Computed values

Ga2Al4As5Sb (space group R3) / CAM-B3LYP / computed max. energy gap near EF: 3.980 eV / computed electronic gap between occupied and empty levels: 3.980 eV
ordered Cd0.75Hg0.25Se (space group Pm), substitutional phosphorus on the selenium site (site 3 of 4), 6.25% P-doped / HSE (remark: doubtful) / total magnetization of the cell: 0.250 μ_B / largest atomic spin magnetic moment: 0.062 μ_B
BiIn3Sb2Te9 (space group Cm), sheet, 2 layers / rev-vdW-DF2 (remark: doubtful) / VBM depth below vacuum: 5.1 eV
Nb5Pd4As4(110) (space group I4/m), 7.4 Å slab / r²SCAN / work function: 4.1 eV